DFT results

Co4OsAl (C2/m) by DFT (r2SCAN) => formation energy per atom -0.1 eV/atom
ScAl2(131) surface (Cmmm) by DFT (r2SCAN) => surface energy σ 1.4 J m⁻²